DFT results

α-cristobalite SiO2(101) slab with single (Q3) silanols at a coverage of 4.9 nm⁻², S atom (in HHfI2S; bonded to H and Hf; accepting an H bond from O) of the adsorbed product of the step O-HfI3* + H2S → O-HfI2(SH)* + HI (earlier: HfI4 binds at O-H and loses I as HI), coverage 0.61 × 10¹⁴ cm⁻²
functional: HSE06 ΔSCF on r²SCAN+rVV10 geometries
remark: its lab check passed, but had no case like this; the product may have lower forms
core-level S 2p3/2 binding energy (from the vacuum level of the adsorbate-free surface, calibrated to one measured line): 167.94 eV

Ru(0001) with one hcp-bound O atom per four top-layer Ru atoms (2×2 periodicity), S atom (bonded to 2 C, and to Ru of the surface) of intact adsorbed thiophene, coverage 0.99 × 10¹⁴ cm⁻²
functional: RPBE ΔSCF on r²SCAN+rVV10 geometries
remark: its lab check passed, but had no case like this; partly dissociated, with a bond stretched by over 18%; a bond of the surface opens
core-level S 2p3/2 binding energy (from the Fermi level, calibrated to one measured line): 162.47 eV

clean (110) surface of NiAl, S atom (bonded to C, and to Al and Ni of the surface) of intact adsorbed COS, coverage 1.08 × 10¹⁴ cm⁻²
functional: RPBE ΔSCF on r²SCAN+rVV10 geometries
remark: its lab check passed, but had no case like this; at best metastable, as a reacted form is lower
core-level S 2p3/2 binding energy (from the Fermi level, calibrated to one measured line): 161.98 eV

clean (100) surface of TiN, S atom (bonded to H and C, and to Ti of the surface) of intact adsorbed EtSH, coverage 0.86 × 10¹⁴ cm⁻²
functional: PBEsol ΔSCF on r²SCAN+rVV10 geometries
remark: its lab check passed, but had no case like this
core-level S 2p3/2 binding energy (from the Fermi level, calibrated to one measured line): 164.27 eV